Task: estimate the r²SCAN result for Y$_{2}$Ir$_{2}$Cu (Immm) (remark: without LO-TO splitting).
Answer: highest zone-center phonon frequency 207 cm⁻¹

Task: estimate the rVV10 result for HgB$_{2}$C$_{8}$N$_{8}$ (P$\bar{3}$m1) ((0001) plane strained biaxially by -1.5%).
Answer: lowest optical phonon at the zone centre (negative if imaginary) -34.99 cm⁻¹

Q: What does PET-MAD-S 1.6 (machine-learned potential) give for Ca6STeSe4 (C2/m)?
A: The lowest optical phonon at the zone centre (negative if imaginary) is 91.94 cm⁻¹.

Q: What does AM05 give for CdHg$_{3}$STe$_{3}$ (Amm2) (remark: without LO-TO splitting)?
A: The highest zone-center phonon frequency is 227 cm⁻¹.

Task: estimate the r²SCAN result for Ag$_{2}$POF$_{5}$ (Imm2).
Answer: formation energy -1.92 eV per atom

Q: What does BEEF-vdW give for TiNbWAl (P4mm)?
A: The formation energy is -0.22 eV per atom.

Q: What does r²SCAN give for wurtzite boron phosphide (P6$_{3}$mc) (uniaxial strain ε = +1.6% along [11$\bar{2}$0])?
A: The mean transverse strain is -0.132 %.

Task: estimate the GGA-PBEsol result for Cd$_{4}$HgTe$_{5}$ (I$\bar{4}$).
Answer: elastic constant C13 35.84 GPa, elastic constant C33 52.76 GPa, elastic constant C44 19.97 GPa, Poisson's ratio (Hill average) 0.347, longitudinal speed of sound in a polycrystal 3.107 km/s and transverse speed of sound in a polycrystal 1.505 km/s